Computed values

Pb3SnS3Se (11-20) surface (#160), 10.4 Å thick film by DFT-PBEsol (remark: doubtful: the cell's symmetry or starting geometry may have kept it from a lower structure) => IP 4.4 eV
Ba3Lu4O9 (#146) by DFT-PBEsol => electron band mass 0.42 m_0
Ba4Mg5La (#123) by DFT (r2SCAN) => heat of formation -0.1 eV atom⁻¹
ZrPtSSe3 (#8), 2D sheet, thickness of 2 layers by MS-PBEl => electron band mass 0.42 m_0
AgSeSTaO7 (#40) by rev-vdW-DF2 (remark: doubtful) => hole conductivity effective mass (directional harmonic mean) 4.063 m_0
Mg11YCu (#12) by MS-B86bl => average DOS within approximately ±0.4 eV of the Fermi level 0.435 states/eV per atom
InGaP2 (#160), neutral indium on the gallium site (site 2 of 4), supercell size: 48 atoms, reference: pure elements by MACE-MPA-0 (machine-learned potential) => E_form 0.3 eV
Li3SrTa4O12 (Im-3), Au substituting for Li, 1 in 6 by r²SCAN+D3(BJ)-ATM => average DOS within approximately ±0.4 eV of the Fermi level 0.143 states/eV per atom
LuNi4Cd (#216), neutral helium interstitial, supercell of 24 atoms by DFT-PBEsol => average DOS within approximately ±0.4 eV of the Fermi level 0.816 states/eV per atom
Cr5Al (100) surface (#65), 8.2 Å thick film by N12 (remark: doubtful) => net spin moment 0.3 μB per atom
Ga6Al2P7Sb (#1) by rev-vdW-DF2 => calculated maximum gap around the Fermi energy 0.785 eV, calculated electronic gap between occupied and empty levels 0.785 eV
TlSe-type InGaTe2 (I4/mcm), (100) surface, 16.5 Å film by DFT (LDA) (remark: doubtful: it includes the strain energy of another functional's geometry) => γ_surf 0.3 J m-2
WMo2SnS8 (#156), neutral sulfur on the molybdenum site (site 1 of 2), supercell size: 36 atoms, reference: pure elements by hybrid DFT (HSE06) (remark: doubtful: it includes the strain energy of another functional's geometry) => E_form 5.8 eV
Y4Zn3Ga (#166), erbium dopant on an yttrium site (next to 1 Ga and 7 Zn), x_Er = 25% by DFT-PBEsol => average DOS within approximately ±0.4 eV of the Fermi level 1.283 states/eV per atom, spin polarisation near the Fermi level -38.92 %, net spin magnetization integrated over the cell 2.6 Bohr magnetons, maximum spin magnetic moment on a single atom 2.500 Bohr magnetons
Ba4SbBr5 (C2/m), (110) surface, 19.0 Å film by HSE12 => conduction band minimum below the vacuum level 2.0 eV
orthorhombic BaSi2, thallium dopant on a silicon site (site 3 of 3), 1 out of 16 by RS-DDH (remark: doubtful) => calculated maximum gap around the Fermi energy 0.248 eV; vs experimental value: undoped BaSi2 (orthorhombic, BaSi2 type, Pnma): band gap 1.3 eV (300 K, indirect; one of two listed values)
BaPdAgSb2 (#67) by hybrid DFT (HSE06) => average DOS within approximately ±0.4 eV of the Fermi level 0.320 states/eV per atom
Mg2Si2PAs3 (#5), sodium dopant on a magnesium site, 1 out of 8 by DFT (r2SCAN) => net spin magnetization integrated over the cell 1 Bohr magnetons, maximum spin magnetic moment on a single atom 0.239 Bohr magnetons
Rb2PdF3Br (110) surface (#38), 9.0 Å thick film by r²SCAN+rVV10 (remark: doubtful: it includes the strain energy of another functional's geometry) => γ_surf 0.4 J m-2
Cs3GaF6 (R-3) by hybrid DFT (HSE06) (remark: doubtful) => hole conductivity effective mass (directional harmonic mean) 3.823 m_0
Li6LaCeBi4 (#12) by DFT-PBEsol => average distance d_avg from Ce to the 14 nearest atoms 3.542 Å, average distance d_avg from La to the 14 nearest atoms 3.555 Å
NbSeSI2 (#2), 2D sheet, 1-layer slab by mTASK => IP 5.4 eV
LuHOS (#11) by hybrid DFT (HSE06) => heat of formation -2.2 eV atom⁻¹
InGa4P2As3 (#119), neutral lithium interstitial, supercell size: 50 atoms, reference: pure elements by DFT (r2SCAN) (remark: doubtful) => E_form 0.3 eV